First-principles data

## bare Ru(0001) versus methylated amorphous SiO2 (a model of SiOCH), with 2.8 Si-CH3 and 1.4 OH per nm², initial uptake of dicarbonyl(cyclopentadienyl)cobalt after the inhibitor aniline (100 Pa; a full layer wherever it stays), precursor supplied at 10 Pa
transition-state theory on rev-vdW-DF2//r²SCAN+rVV10 (no better than guessing on published processes) results
remark: this method missed its lab check on sticking probabilities; first steps on ideal surfaces, not a film's selectivity; one patch of a glass that a learned potential made; the slab may have a lower form; this approach missed its lab check on selectivity; uptake on Ru(0001) may be too high; uptake on SiOCH is rough
log10 of the uptake rate on Ru(0001) over that on SiOCH (150 °C): 18.3
log10 of the uptake rate on Ru(0001) over that on SiOCH (250 °C): 15.6
log10 of the uptake rate on Ru(0001) over that on SiOCH (350 °C): 13.8